DFT results

With PBEsol, we obtain for ordered PdGe0.5Si0.5 (P21/m) (+2.4% biaxial strain in the (001) plane) a volume of 15.5 Å³/atom.
With PBE+U, we obtain for MgZnMnO4 (Imma) a lattice constant a of 5.922 Å, a lattice constant b of 5.940 Å and a lattice constant c of 8.483 Å.
With HSE06@PBE, we obtain for a 2D sheet of ZrNCl (+1.2% biaxial strain in its plane) a calculated band gap of 3.02 eV.
Calculations on γ-P3N5 (+2.4% biaxial strain in the (001) plane, other dimensions held) with PBEsol yield a lowest optical phonon at the zone centre (negative if imaginary) of 227.9 cm⁻¹, a mean electronic relative permittivity of 5.380 and a long-wavelength refractive index (mean over directions) of 2.319.
Calculations on Ta6PtPd (P4/mmm) with PBE yield a formation energy of -0.19 eV/atom.
With PBEsol, we obtain for Sr2InPS6 (Pmm2) a formation energy of -0.99 eV/atom.
Calculations on rhombohedral LaFeO3 (R-3c) with HSE06 yield a calculated band gap of 3.45 eV.
With PBE, we obtain for VFeP2S6 (C2) (at 4 GPa) a calculated band gap of 0.28 eV.